DFT results

| compound | space group | method | r2SCAN frequency of the lowest optical mode at Γ (negative values denote imaginary frequencies) [cm^-1] | highest zone-centre mode frequency from r²SCAN, neglecting LO–TO splitting [cm^-1] | lowest cell-doubling phonon frequency (r2SCAN, negative if imaginary) [cm^-1] | frequency of the most unstable phonon mode from r2SCAN (negative, or 0 if all modes are stable) [cm^-1] | phonon cutoff frequency from r2SCAN [cm^-1] | mean vibrational frequency from the r²SCAN functional [cm^-1] |
|---|---|---|---|---|---|---|---|---|
| Ba₂HfS₄ | I4/mmm | r2SCAN+rVV10, harmonic | 61 | 371 | 15 | 0 | 474 | 157 |